## Ba2 In1 O6 Os1 [No. 225]
DFT-r2SCAN results
volume: 14.0 Å³/atom

## Ag2 Ca2 Ir1 O6 [No. 12]
DFT-r2SCAN results
remark: without LO-TO splitting
ω_max(Γ): 683 cm⁻¹

## S6 Sn1 Te2 [No. 12]
HSE06+SOC results
conductivity-to-relaxation-time ratio (undoped, most conductive direction, 600 K): 0.00034 ×10¹⁸ per Ω m s
conductivity-to-relaxation-time ratio (undoped, most conductive direction, 900 K): 0.023 ×10¹⁸ per Ω m s
relaxation-time-normalized conductivity at 600 K (undoped, second-highest principal value): 0.00028 ×10¹⁸ per Ω m s
relaxation-time-normalized conductivity at 900 K (undoped, second-highest principal value): 0.016 ×10¹⁸ per Ω m s
electrical conductivity divided by relaxation time (undoped, third-best conducting axis, 600 K): 4.4e-05 ×10¹⁸ per Ω m s
electrical conductivity divided by relaxation time (undoped, third-best conducting axis, 900 K): 0.0029 ×10¹⁸ per Ω m s

## Cd4 S1 Se1 Te2 [No. 121]
r²SCAN+rVV10 and r²SCAN results
remark: signs depend on the cell's orientation
d14 coefficient: 8.2 pC/N
d36 coefficient: 7.2 pC/N

## PrMnGeO5 [P-1]
r²SCAN+U and HSE06 results
static dielectric constant κ: 12.6

## BaGdFe2O5 [Pmma], at 300 K
r²SCAN+U results
phonon frequency below which 50% of the heat is carried for a grain size of 100 nm: 72 cm⁻¹
phonon frequency below which 90% of the heat is carried for a grain size of 100 nm: 319 cm⁻¹

## ErBiSe3 [P21/m]
DFT-r2SCAN results
hole polaron coupling constant α: 1.7
Fröhlich α for electrons: 1.8

## O1 Zn1 [No. 160]
DFT-r2SCAN results
Zn RMS displacement per axis at 0 K: 0.043 Å
O RMS displacement per axis at 0 K: 0.054 Å

## Ag1 Sb1 Te2 [No. 166], electrons
r²SCAN+SOC results
remark: The undoped crystal's own electrons and holes change the coefficient by 10 μV/K or more up to 10²⁰ per cm³ at 300 K, up to 10²¹ at 600 K and up to 10²¹ at 900 K, and the second set's often at heavier doping and lower temperature too. Those values, of which some even have their sign reversed, hang on the overlap, and on giving electrons and holes the same relaxation time. r2SCAN can close a real gap. HSE06 gives these bands no gap
Seebeck coefficient α for a doping density of 1e+18/cm³ at 300 K: 21 μV K⁻¹
Seebeck coefficient α for a doping density of 1e+19/cm³ at 300 K: 21 μV K⁻¹
Seebeck coefficient α for a doping density of 1e+20/cm³ at 300 K: 19 μV K⁻¹
Seebeck coefficient α for a doping density of 1e+21/cm³ at 300 K: -20 μV K⁻¹

## SiOF2 [Pnna], holes
r²SCAN+SOC results
remark: The holes are so heavy that they may hop rather than move in bands, which the calculation assumes
maximum S²σ/τ at 300 K: 8.9 ×10¹⁰ W/(m K² s)
maximum S²σ/τ at 600 K: 15 ×10¹⁰ W/(m K² s)
maximum S²σ/τ at 900 K: 17 ×10¹⁰ W/(m K² s)

## LiCa2SiN3 [P21/c], at 600 K
DFT-r2SCAN results
lattice thermal conductivity (kL): 2.1 W m⁻¹ K⁻¹
lattice thermal conductivity κl in the absence of isotopic disorder: 2.1 W m⁻¹ K⁻¹
lattice thermal conductivity κL for 100 nm grains: 1.9 W m⁻¹ K⁻¹
phonon thermal diffusivity Dph: 0.71 mm²/s
CV per unit volume: 2.99 MJ/(m³ K)
heat-capacity-weighted anharmonic linewidth (% of frequency): 5.6

## Ag1 In1 S1 Te1 [No. 24]
r²SCAN and r²SCAN+rVV10 results
refractive index for light polarized along the a axis: 2.855
index of refraction for b-polarized light: 2.865
refractive index nc (E ∥ c): 2.848

## LuBiO3 [R3c]
DFT-r2SCAN results
Psp: 111 μC cm⁻²
ferroelectric switching barrier (upper bound): 124 meV atom⁻¹
upper bound on the polar well depth: 124 meV atom⁻¹
upper limit on the intrinsic ferroelectric switching field Esw: 17.2 MV/cm
energy difference ΔE (non-polar reference minus polar structure): 124 meV atom⁻¹

## Cu1 O3 Si1 [No. 51], Cu 2p3/2 core level
DFT-HSE06 results
EB referred to the valence-band maximum (VBM): 929.43 eV

## Au1 S1 [No. 12], holes
HSE06+SOC results
Seebeck coefficient α for a doping density of 1e+18/cm³ at 300 K: 486 μV K⁻¹
Seebeck coefficient α for a doping density of 1e+19/cm³ at 300 K: 293 μV K⁻¹
Seebeck coefficient α for a doping density of 1e+20/cm³ at 300 K: 140 μV K⁻¹
Seebeck coefficient α for a doping density of 1e+21/cm³ at 300 K: 45 μV K⁻¹

## BaZnO2 [Cmcm], holes
r²SCAN+SOC results
Seebeck coefficient α for a doping density of 1e+18/cm³ at 900 K: 789 μV K⁻¹
Seebeck coefficient α for a doping density of 1e+19/cm³ at 900 K: 591 μV K⁻¹
Seebeck coefficient α for a doping density of 1e+20/cm³ at 900 K: 393 μV K⁻¹
Seebeck coefficient α for a doping density of 1e+21/cm³ at 900 K: 203 μV K⁻¹

## pyrite-type CdO2, electrons
r²SCAN+SOC results
Seebeck coefficient α for a doping density of 1e+18/cm³ at 600 K: -767 μV K⁻¹
Seebeck coefficient α for a doping density of 1e+19/cm³ at 600 K: -569 μV K⁻¹
Seebeck coefficient α for a doping density of 1e+20/cm³ at 600 K: -370 μV K⁻¹
Seebeck coefficient α for a doping density of 1e+21/cm³ at 600 K: -166 μV K⁻¹

## O2 W1 [No. 225]
r²SCAN+U results
calculated VBM–CBM gap: 3.29 eV

## CaLaPTe [R3m]
r²SCAN and r²SCAN+rVV10 results
remark: signs depend on the cell's orientation
linear electrooptic coefficient r51 (ionic term): -1.78 pm/V
linear electrooptic coefficient r13 (ionic term): -1.54 pm/V
linear electrooptic coefficient r22 (ionic term): 0.18 pm/V
linear electrooptic coefficient r33 (ionic term): -1.87 pm/V

## Mg4 N4 Ti1 [No. 2], electrons
r²SCAN+SOC results
Seebeck coefficient α for a doping density of 1e+18/cm³ at 900 K: -555 μV K⁻¹
Seebeck coefficient α for a doping density of 1e+19/cm³ at 900 K: -358 μV K⁻¹
Seebeck coefficient α for a doping density of 1e+20/cm³ at 900 K: -174 μV K⁻¹

## C2 Ho1 K1 O6 [No. 15]
DFT-r2SCAN results
static dielectric constant κ: 7.5

## Ba5 Ga4 Se10 [No. 42]
r²SCAN+rVV10 and r²SCAN results
remark: signs depend on the cell's orientation
e15: -0.06 C/m²
e24: 0.24 C/m²
e31: 0.03 C/m²
e32: 0.16 C/m²
e33: 0.59 C/m²

## As2 Mg1 Zn2 [No. 164]
HSE06+SOC results
300 K thermoelectric power (TEP) without doping: -651 μV K⁻¹
600 K thermoelectric power (TEP) without doping: -372 μV K⁻¹
900 K thermoelectric power (TEP) without doping: -275 μV K⁻¹

## Cu1 In1 La2 S5 [No. 36], temperature: 300 K
DFT-r2SCAN results
phonon frequency below which 50% of the heat is carried for a grain size of 100 nm: 50 cm⁻¹
phonon frequency below which 90% of the heat is carried for a grain size of 100 nm: 135 cm⁻¹